Simulation summary

At the r²SCAN+rVV10 level, C16H12ClFO2S (space group P-1) shows an energy of formation of -0.17 eV per atom. At the r2SCAN level, monoclinic Hf-Zr-Au compound HfZr2Au6 (space group C2/m) shows an energy of formation of -0.58 eV per atom. At the r²SCAN+rVV10 level, monoclinic potassium sodium neptunium chloride (K2NaNpCl6) (space group P2_1/c) shows an energy of formation of -2.35 eV per atom. At the r²SCAN+rVV10 level, tetragonal thallium copper aluminum telluride (TlCu2AlTe4) (space group I-42m) shows an energy of formation of -0.27 eV per atom. According to r²SCAN+rVV10, Tl5I5Br (space group C2/m) has an energy of formation of -0.64 eV per atom. According to r2SCAN, monoclinic scandium hafnium titanium nitride (ScHfTi2N4) (space group P2/m) has an energy of formation of -1.99 eV per atom. At the r2SCAN level, orthorhombic lead erbium copper selenide (PbErCuSe3) (space group Pnma) shows an energy of formation of -1.19 eV per atom. At the r2SCAN level, cubic Y-Cu-Ag-Al compound YCuAgAl (space group F-43m) shows an energy of formation of -0.32 eV per atom. According to r2SCAN, monoclinic In-Ga-Bi compound In5Ga4Bi2 (space group C2/m) has an energy of formation of 0.07 eV per atom. At the r2SCAN level, cubic scandium iridium boride (Sc2Ir6B) (space group Fm-3m) shows an energy of formation of -0.82 eV per atom. At the r2SCAN level, tetragonal Ca-La-Zn compound CaLa3Zn4 (space group P4/mmm) shows an energy of formation of -0.31 eV per atom. At the r2SCAN level, Sc4MgCo3 (space group P4/mmm) shows an energy of formation of -0.27 eV per atom.